AlYLa in I4mm / r2SCAN / bulk resistivity times mean free path along the axis where the product is largest: 31.6 ×10⁻¹⁶ Ω m²
dichromium carbide in Pnma / r2SCAN / bulk resistivity times mean free path along the axis where the product is largest: 19.7 ×10⁻¹⁶ Ω m²
Au₂Ca in P6/mmm / r2SCAN / bulk resistivity times mean free path along the axis where the product is largest: 22.0 ×10⁻¹⁶ Ω m²
Au₂Pd₂Ba₃Ge₄ in Immm / r2SCAN / bulk resistivity times mean free path along the axis where the product is largest: 41.7 ×10⁻¹⁶ Ω m²